First-principles data

TaS2 (tantalum sulfide) (R-3m), biaxially strained by -2.4% in the (0001) plane; OFR2; D(E) averaged from about 0.2 eV below to about 0.2 eV above EF: 0.459 states/eV per atom; ⟨vF⟩: 5.546 10⁵ m/s
A15 SnV3; r2SCAN+rVV10; D(E) averaged from about 0.2 eV below to about 0.2 eV above EF: 1.416 states/eV per atom
In4Sb3Se (Pmm2); r2SCAN-L; D(E) averaged from about 0.2 eV below to about 0.2 eV above EF: 0.472 states/eV per atom
Ti2MoPt intermetallic (Fm-3m), keeping the Hf2MoPt lattice; r2SCAN; D(E) averaged from about 0.2 eV below to about 0.2 eV above EF: 0.437 states/eV per atom; ⟨vF⟩: 2.851 10⁵ m/s